DFT results

With r2SCAN+rVV10, we obtain for Th3N4 [R-3m] a volumetric mass density of 10.60 g/cm3, an E_compound − E_competing phases of -227 meV atom⁻¹ and an atomisation energy per atom of 7.36 eV atom⁻¹. Measurements on Th3N4 (R-3m) find a density of 10.54 g/cm³ (Al4C3 type, 298 K, X-ray density, X-ray powder diffraction).

With hybrid DFT (HSE06), we obtain for S13TiZn12 [I-4] a volumetric mass density of 3.94 g/cm3 and an E_compound − E_competing phases of 38 meV atom⁻¹.

With r2SCAN+D4, we obtain for N2RaSi [Cmce] a volumetric mass density of 7.32 g/cm3 and an E_compound − E_competing phases of -149 meV atom⁻¹.

Calculations on Bi2SiSr8Te3 [C2] with r2SCAN+rVV10 yield a volumetric mass density of 5.17 g/cm3, an E_compound − E_competing phases of 30 meV atom⁻¹ and an atomisation energy per atom of 3.72 eV atom⁻¹.

With r2SCAN+rVV10, we obtain for Cd2Cs2HgTe4 [Ibam] a volumetric mass density of 5.84 g/cm3 and an atomisation energy per atom of 2.45 eV atom⁻¹.

Calculations on AlLa4Ni [F-43m] with DFT (r2SCAN) yield a volumetric mass density of 6.21 g/cm3, an atomisation energy per atom of 4.26 eV atom⁻¹ and a DOS at EF of 0.959 per eV per atom.

Calculations on Ga10MgTi3Zn2 [P4/mmm] with DFT (r2SCAN) yield a volumetric mass density of 6.67 g/cm3, an E_compound − E_competing phases of 65 meV atom⁻¹, an atomisation energy per atom of 3.21 eV atom⁻¹ and a DOS at EF of 0.33 per eV per atom.

Calculations on AgC4N3 (silver tricyanomethanide) [Ima2] with r2SCAN+rVV10 yield a volumetric mass density of 2.77 g/cm3, an E_compound − E_competing phases of 523 meV atom⁻¹ and an atomisation energy per atom of 5.54 eV atom⁻¹.